First-principles data

Compound & Symmetry & Theory & Remark & Result \\
\hline
Cs$_{2}$OsCl$_{5}$Br & I4mm & SevenNet-l3i5 (machine-learned potential) & - & shear modulus (Hill average) 3.59 GPa; Young's modulus (Hill average) 9.48 GPa; elastic constant C11 14.85 GPa; elastic constant C12 5.18 GPa; elastic constant C13 6.97 GPa; elastic constant C33 10.80 GPa \\
ordered Mg$_{0.2}$Hg$_{0.8}$S$_{0.2}$Te$_{0.7}$Se$_{0.1}$ & Pm & PET-MAD-S 1.6 (machine-learned potential) & - & shear modulus (Hill average) 12.28 GPa; Young's modulus (Hill average) 33.44 GPa; highest zone-centre vibration of the computed cell 273.6 cm⁻¹; energy of mixing from MgHg4SSe4 and MgHg4STe4 in the R3m structure -8.785 meV/atom; Poisson's ratio (Hill average) 0.361; longitudinal speed of sound in a polycrystal 2.869 km/s \\
Co$_{2}$NiAl$_{3}$ & P3m1 & PET-OMat-S (machine-learned potential) & - & shear modulus (Hill average) 50.80 GPa; Young's modulus (Hill average) 134.2 GPa; elastic constant C11 188.3 GPa; elastic constant C12 93.27 GPa; elastic constant C13 73.58 GPa; elastic constant C33 274.5 GPa \\
CuAgZnBr$_{4}$ & P222 & PET-OMat-S+D3(BJ) (machine-learned potential) & - & shear modulus (Hill average) 3.65 GPa; Young's modulus (Hill average) 10.40 GPa; highest zone-centre vibration of the computed cell 208.7 cm⁻¹; energy of mixing from Cu2ZnBr4 and Ag2ZnBr4 in the P-42m structure 5.768 meV/atom; Poisson's ratio (Hill average) 0.427; longitudinal speed of sound in a polycrystal 2.414 km/s \\
CuMnTe$_{2}$ & P$\bar{4}$m2 & MACE-MPA-0 (machine-learned potential) & - & shear modulus (Hill average) 13.23 GPa; Young's modulus (Hill average) 36.22 GPa; elastic constant C11 69.31 GPa; elastic constant C12 28.21 GPa; elastic constant C13 40.78 GPa; elastic constant C33 57.90 GPa \\
Mg$_{2}$LaSnGe & I4mm & PET-MAD-S 1.6 (machine-learned potential) & - & shear modulus (Hill average) 31.91 GPa; Young's modulus (Hill average) 81.73 GPa; elastic constant C11 116.6 GPa; elastic constant C12 41.38 GPa; elastic constant C13 35.65 GPa; elastic constant C33 102.4 GPa \\
GdRhSi & Pnma & SevenNet-l3i5 (machine-learned potential) & - & shear modulus (Hill average) 40.19 GPa; Young's modulus (Hill average) 108.3 GPa; Poisson's ratio (Hill average) 0.348; longitudinal speed of sound in a polycrystal 4.474 km/s; transverse speed of sound in a polycrystal 2.163 km/s; elastic Debye temperature 273.3 K \\
Au5Cu4 & I4/mmm & EAM (force field) & doubtful: it relaxed to a cell whose proportions differ from the given one's by over 8% & shear modulus (Hill average) 34.52 GPa; Young's modulus (Hill average) 95.80 GPa; elastic constant C11 205.1 GPa; elastic constant C12 96.15 GPa; elastic constant C13 130.3 GPa; elastic constant C33 157.8 GPa \\
Sc$_{5}$SbSe$_{4}$ & Immm & MACE-MPA-0 (machine-learned potential) & - & shear modulus (Hill average) 37.60 GPa; Young's modulus (Hill average) 95.22 GPa; Poisson's ratio (Hill average) 0.266; longitudinal speed of sound in a polycrystal 4.801 km/s; transverse speed of sound in a polycrystal 2.709 km/s; elastic Debye temperature 322.8 K \\
SnSi$_{2}$N$_{4}$ & Pm & MACE-MPA-0 (machine-learned potential) & - & shear modulus (Hill average) 66.16 GPa; Young's modulus (Hill average) 172.2 GPa; Poisson's ratio (Hill average) 0.301; Vickers hardness (empirical estimate) 9.990 GPa; longitudinal speed of sound in a polycrystal 7.260 km/s; transverse speed of sound in a polycrystal 3.873 km/s \\
ScTiTaO$_{6}$ & P4$_{2}$nm & SevenNet-0+D3(BJ) (machine-learned potential) & - & shear modulus (Hill average) 84.31 GPa; Young's modulus (Hill average) 222.6 GPa; elastic constant C11 251.9 GPa; elastic constant C12 184.1 GPa; elastic constant C13 149.5 GPa; elastic constant C33 404.7 GPa \\
BSi$_{2}$P & I$\bar{4}$2d & HSE06 hybrid DFT & - & shear modulus (Hill average) 106.3 GPa; Young's modulus (Hill average) 250.2 GPa; elastic constant C11 238.7 GPa; elastic constant C12 74.97 GPa; elastic constant C13 73.83 GPa; elastic constant C33 236.6 GPa \\
ordered AlP$_{0.5}$As$_{0.5}$ & R$\bar{3}$m & PET-OMAD-S (machine-learned potential) & - & shear modulus (Hill average) 44.51 GPa; Young's modulus (Hill average) 115.3 GPa; elastic constant C11 147.8 GPa; elastic constant C12 59.53 GPa; elastic constant C13 71.49 GPa; elastic constant C33 142.7 GPa \\
Li3Ta2NbCo3Al3 & Imm2 & DFT (PBEsol) & - & shear modulus (Hill average) 106.7 GPa; Young's modulus (Hill average) 262.1 GPa; highest zone-centre vibration of the computed cell 516.5 cm⁻¹; energy of mixing from LiTaCoAl and LiNbCoAl in the F-43m structure -0.299 meV/atom; Poisson's ratio (Hill average) 0.229; longitudinal speed of sound in a polycrystal 6.174 km/s \\
CoAgCu$_{2}$ & R3m & EAM (force field) & - & shear modulus (Hill average) 32.75 GPa; Young's modulus (Hill average) 90.53 GPa; elastic constant C11 182.7 GPa; elastic constant C12 101.3 GPa; elastic constant C13 92.05 GPa; elastic constant C33 218.4 GPa \\
CuSi$_{2}$P$_{3}$ & Cm & r2SCAN meta-GGA & - & shear modulus (Hill average) 63.50 GPa; Young's modulus (Hill average) 158.7 GPa; Poisson's ratio (Hill average) 0.249; longitudinal speed of sound in a polycrystal 7.596 km/s; transverse speed of sound in a polycrystal 4.389 km/s; elastic Debye temperature 555.0 K \\
ScHf$_{5}$C$_{6}$ & C2/m & PET-OMat-S (machine-learned potential) & - & shear modulus (Hill average) 142.2 GPa; Young's modulus (Hill average) 351.4 GPa; Poisson's ratio (Hill average) 0.236; longitudinal speed of sound in a polycrystal 6.077 km/s; transverse speed of sound in a polycrystal 3.574 km/s; elastic Debye temperature 507.5 K \\
InGa4AlN3As3 & P3 & PET-OMAD-S (machine-learned potential) & - & shear modulus (Hill average) 38.76 GPa; Young's modulus (Hill average) 102.5 GPa; highest zone-centre vibration of the computed cell 545.8 cm⁻¹; energy of mixing from Ga5AlN3As3 and In5AlN3As3 in the P31m structure -67.40 meV/atom; Poisson's ratio (Hill average) 0.322; Vickers hardness (empirical estimate) 5.853 GPa \\
Ca$_{2}$MgPAs & Cmc2$_{1}$ & PET-MAD-S 1.6+D3(BJ) (machine-learned potential) & - & shear modulus (Hill average) 35.66 GPa; Young's modulus (Hill average) 86.67 GPa; Poisson's ratio (Hill average) 0.215; longitudinal speed of sound in a polycrystal 5.795 km/s; transverse speed of sound in a polycrystal 3.491 km/s; elastic Debye temperature 399.1 K \\
TiRuFeGe & F-43m & DFT (PBEsol) & - & shear modulus (Hill average) 120.4 GPa; Young's modulus (Hill average) 309.4 GPa; elastic constant C11 407.8 GPa; elastic constant C12 156.7 GPa; elastic constant C44 117.0 GPa; Poisson's ratio (Hill average) 0.285 \\
ZrTaCoSi$_{2}$ & I$\bar{4}$m2 & PET-OMat-S (machine-learned potential) & - & shear modulus (Hill average) 54.24 GPa; Young's modulus (Hill average) 146.6 GPa; elastic constant C11 219.2 GPa; elastic constant C12 144.9 GPa; elastic constant C13 113.1 GPa; elastic constant C33 300.8 GPa \\
PbSnO$_{3}$ & R3c & HSE06 hybrid DFT & - & shear modulus (Hill average) 70.34 GPa; Young's modulus (Hill average) 178.8 GPa; elastic constant C11 249.6 GPa; elastic constant C12 110.2 GPa; elastic constant C13 66.95 GPa; elastic constant C33 200.3 GPa \\
In4PAsSb2 & Amm2 & DFT (PBEsol) & - & shear modulus (Hill average) 22.94 GPa; Young's modulus (Hill average) 59.71 GPa; highest zone-centre vibration of the computed cell 278.5 cm⁻¹; Poisson's ratio (Hill average) 0.301; Vickers hardness (empirical estimate) 3.464 GPa; longitudinal speed of sound in a polycrystal 3.835 km/s \\
Rb$_{2}$PdH$_{4}$ & I4/mmm & AM05 & - & shear modulus (Hill average) 6.32 GPa; Young's modulus (Hill average) 16.24 GPa; elastic constant C11 19.71 GPa; elastic constant C12 8.32 GPa; elastic constant C13 7.84 GPa; elastic constant C33 27.06 GPa \\